Crystal; Space group; System; Method; Remark; E_vac − E_CBM [eV]; measured
ordered InP0.5As0.5; P3m1, no. 156; (11-20) slab, d_slab = 8.4 Å; GGA-PBE; -; 3.91; -
chalcopyrite MgSiN2; I-42d; (110) surface, 4.9 Å film; HSE06@PBE; -; 2.66; -
Pb3CdTe4; R-3m; (11-20) surface, 4.5 Å film; GGA-PBE; -; 3.40; -
GaAl3PSb3; Cm, no. 8; (010) slab, d_slab = 10.6 Å; r²SCAN; -; 4.36; -
CsCl-type TlI; Pm-3m, no. 221; (110) slab, d_slab = 14.9 Å; HSE06@PBE; -; 3.60; TlI (Cmcm): electron affinity = 3 eV
P; -; substitutional antimony in a sheet, 5.56% Sb-doped; r²SCAN; doubtful; 4.44; -
wurtzite Si0.5Ge0.5; P6_3mc, no. 186; (10-10) slab, d_slab = 16.9 Å, hydrogen termination; SCAN; -; 3.63; -
GeO2; -; (001) film, about 11 Å thick; GGA-PBE; -; 6.06; -
cotunnite (PbCl2); -; (010) slab, d_slab = 6.7 Å; LDA; -; 4.57; -
ordered MoSe1.25S0.75; Cm, no. 8; two-dimensional (2D) nanosheet, 2-layer slab; HSE06@PBE; doubtful; 3.51; -
α-HGaO2; Pnma, no. 62; (010) slab, d_slab = 6.0 Å; GGA-PBEsol; -; 4.46; -
GaSe; -; two-dimensional (2D) nanosheet; PBE+D3(BJ); -; 4.12; -